DFT results

At the ωB97M(2) with measured sublimation enthalpies level, the reaction 1/6 AlH3(N(CH3)3)(g) + IrCl(CO)3(g) → Ir(s) + 1/6 AlCl3(g) + 1/6 N(CH3)3(g) + 3 CO(g) + 1/2 HCl(g) (remark: the same calculation in ωB97M-V missed its lab check) shows a reaction enthalpy at 298 K of 1.31 eV.
According to ωB97M(2) with measured sublimation enthalpies, the reaction Mo(N(CH3)2)4(g) + 3 BH3(g) → Mo(s) + 3 BH2N(CH3)2(g) + HN(CH3)2(g) + H2(g) (remark: the same calculation in ωB97M-V missed its lab check) has a reaction enthalpy at 298 K of -6.91 eV.
At the CCSD(T) with measured sublimation enthalpies level, the reaction RuCp2(g) + 10 NH3(g) → Ru(s) + 10 HCN(g) + 15 H2(g) shows a reaction enthalpy at 298 K of 16.07 eV.
At the ωB97M(2) with measured sublimation enthalpies level, the reaction Rh(acac)(cod)(g) + 3/2 CH3CH(CH3)OH(g) → Rh(s) + 3/2 CH3C(CH3)O(g) + CH2CO(g) + 5 C2H4(g) + CO(g) (acac: acetylacetonate, cod: 1,5-cyclooctadiene) (remark: the same calculation in ωB97M-V missed its lab check) shows a reaction enthalpy at 298 K of 5.12 eV.
At the ωB97M(2) with measured sublimation enthalpies and rev-vdW-DF2's formation energy of the solid level, the reaction TiCl4(g) + 4 SiH2I2(g) → TiSi2(s) + 2 SiCl2(g) + 8 HI(g) (remark: the same calculation in ωB97M-V missed its lab check) shows a reaction enthalpy at 298 K of 7.20 eV.